Computed values

formula	space group	theory	magnetization M [μB per atom]
LiPaO3	Cmcm	r2SCAN	0.0
LaRhZnSi$_{2}$	No. 119	r2SCAN	0.0